crystal	symmetry	method	result
Mn4FeNi3	Fmm2	MACE-MPA-0 (machine-learned potential)	modulus of rigidity (Hill average) 78.46 GPa; E_VRH 194.2 GPa; highest Gamma-point phonon wavenumber of the calculated cell 249.4 cm-1; energy relative to the composition-weighted average of MnFe and MnNi in their Pmmn forms 4.604 meV atom⁻¹; Voigt-Reuss-Hill Poisson ratio ν_VRH 0.238; vL (polycrystal) 5.187 km/s
hexagonal NaAgTe	P6₃/mmc	SevenNet-l3i5 (machine-learned potential)	modulus of rigidity (Hill average) 10.47 GPa; E_VRH 28.12 GPa; second-order elastic constant C11 70.91 GPa; second-order elastic constant C12 44.38 GPa; second-order elastic constant C13 18.10 GPa; second-order elastic constant C33 23.98 GPa
sulvanite-type Cu₃VTe₄	-	DFT-r2SCAN	modulus of rigidity (Hill average) 20.82 GPa; E_VRH 51.75 GPa; second-order elastic constant C11 60.69 GPa; second-order elastic constant C12 19.98 GPa; second-order elastic constant C44 21.13 GPa; Voigt-Reuss-Hill Poisson ratio ν_VRH 0.243
tetragonal ordered Sn₀.₂₅Ge₀.₇₅Se₂	P4̄	PET-MAD-S 1.6 (machine-learned potential)	modulus of rigidity (Hill average) 12.21 GPa; E_VRH 30.27 GPa; second-order elastic constant C11 33.11 GPa; second-order elastic constant C12 2.68 GPa; second-order elastic constant C13 20.90 GPa; second-order elastic constant C33 38.20 GPa